Simulation summary

CH3CH2CH2CH on Ru(0001) | rev-vdW-DF2 | net Bader charge on the adsorbate -0.39 e | work function change on adsorption (one adsorbate per 1.02 nm²) -0.55 eV | highest harmonic wavenumber of the adsorbate 3006 cm-1
MoO2I on the (110) surface of molybdenum precovered with 6.2 oxygen atoms per nm², in-plane cell area 1.12 nm² | rev-vdW-DF2 (remark: the layer rearranges into a higher form than its reference, and a lower one may exist) | net Bader charge on the adsorbate -1.50 e | work function change on adsorption -0.13 eV | highest harmonic wavenumber of the adsorbate 674 cm-1